Compound  Symmetry  Method  Remark  Result
HfPd3  Pm-3m  vdW-DF-cx  -  density of states within about 0.2 eV of the Fermi level 0.340 states/eV per atom; mean Fermi velocity 2.552 10⁵ m/s
SrCaSn2O6  Pmc2_1  PBEsol  -  lowest optical phonon at the zone centre (negative if imaginary) 96.40 cm⁻¹; mean electronic relative permittivity 4.454; long-wavelength refractive index (mean over directions) 2.110
Sr3CaS3O  P4/mmm  HSE06  -  density 3.529 g/cm³; mean distance to the nearest neighbour 2.883 Å; lattice constant a 5.766 Å; lattice constant c 5.874 Å; mean distance from O to its 6 nearest neighbours 2.901 Å; mean distance from S to its 6 nearest neighbours 2.901 Å
ZnGe  Cm  optB88-vdW  doubtful  mean Fermi velocity 6.387 10⁵ m/s